First-principles data

## OH-terminated amorphous SiO2 (4.1 OH nm⁻²), band of the rock of CH3 bonded to O (4 modes per cell) at the reacting site after the step O-H* + Si(nPr)(OMe)3 → O-Si(nPr)(OMe)2* + MeOH, cell covering 1.5 square nanometres
PBEsol results
remark: not checked against measurements; one small patch, and a learned potential made the glass; the product may have lower forms
infrared intensity I_⊥ (per cell, field perpendicular to the surface plane): 71 km/mol

## titanium atom replacing molybdenum next to a missing sulfur atom in a free-standing 2H-MoS2 monolayer
r²SCAN+rVV10 + SOC results
remark: such values missed their lab check
(-1/-2) level relative to the valence band maximum: 1.80 eV
(-1/-2) level's depth below the conduction band minimum: -0.07 eV
absolute (-1/-2) transition level (vacuum level = 0): -4.32 eV

## Cl substituting for Si at the (101) twin boundary in C54 TiSi2, one solute atom per 0.80 nm², with a the shortest axis and c the longest
RPBE results
remark: not checked against measurements
Rice-Wang change in cleavage work per impurity atom (negative when embrittling), impurity left in place on cleavage: -3.40 eV

## Ge-doped m-ZrO2 (P21/c), 6.25 cat% Ge, unstressed, disorder represented by a single Zr30Ge2O64 quasirandom cell
r²SCAN+rVV10 results
ECN(Ge): 5.5
mean bond distance of Ge to its bonded neighbours: 1.920 Å
ECN(Zr): 6.5
mean bond distance of Zr to its bonded neighbours: 2.132 Å
ECN(O): 3.3
mean bond distance of O to its bonded neighbours: 2.116 Å